Computed values

PBEsol run on (100) RhNi₃ surface in I4/mmm, No. 139, 7.1 Å thin film finished: net magnetic moment μ = 0.8 μB/atom